Computed values

NbW2Mo4 [Fmmm, No. 69], (110) facet, 5.1 Å thick layer; PBEsol; work function: 4.19 eV
MgYSc [P4/nmm, No. 129], (100) facet, 6.7 Å thick layer; v2-sregTM; work function: 3.24 eV
Mg3Y3CuZn2 [P-62m], (10-10) surface, 19.2 Å film; r2SCAN-L; work function: 3.09 eV
Nb5Mo4Al [P4/mmm, No. 123], (110) facet, 9.1 Å thick layer; r2SCAN+SOC; work function: 4.60 eV
Hf4C2AsTe [P-6m2, No. 187], (11-20) facet, 3.4 Å thick layer; HSE06; work function: 4.22 eV
FeIrPt6 [I4/mmm], (100) surface, 3.9 Å film; PBEsol; work function: 5.62 eV
Ta2WTiC4 [I-4m2, No. 119], (100) facet, 11.0 Å thick layer; r2SCAN; work function: 3.66 eV
RhGaSb [F-43m], (110) surface, 8.6 Å film; EV93; work function: 4.10 eV
CaAuZn2 [Cmcm, No. 63], (010) facet, 9.9 Å thick layer; BEEF-vdW; work function: 3.04 eV
ZrTi2Nb6 [C2/m, No. 12], (001) facet, 14.0 Å thick layer; WC; work function: 4.01 eV
MgScZrIr [F-43m, No. 216], (110) facet, 14.1 Å thick layer; r2SCAN (remark: doubtful: the cells may differ in a second way, such as a distortion that only some of them made, so their differences needn't come from the stated change); work function: 3.09 eV
MgZr, (001) film, about 10 Å thick ({100} on the underlying cubic axes), with Cd for the outermost Mg; HSE06; work function: 3.53 eV
Nb2AuC [R3m, No. 160], (11-20) facet, 4.7 Å thick layer; BLYP; work function: 3.45 eV
TaMoS2Te2 [Pm, No. 6], 2D sheet, 2-layer slab; r2SCAN+rVV10 (remark: doubtful); work function: 5.18 eV
YScSe2 [P-3m1], (10-10) surface, 9.9 Å film; HSE06; work function: 3.36 eV
Pt2PdB [Cmcm, No. 63], (110) facet, 9.7 Å thick layer; vdW-DF2; work function: 5.44 eV